Calculations on Si on Al's site next to Ti on Al's site in wurtzite AlN (space group P63mc) (charge -1, spin 3/2, about C1 symmetry, nucleus: Al with 4 N at 1.80 to 1.90 Å, 3.19 Å from the atom with the most spin) with DD-PBE0 on HSE06 geometries (remark: the isotropic part lacks core polarization) yield an isotropic hyperfine parameter a for ²⁷Al of 14.9 MHz and an axial part b of the aluminum-27 hyperfine interaction (A∥ = A_iso + 2b) of 0.79 MHz.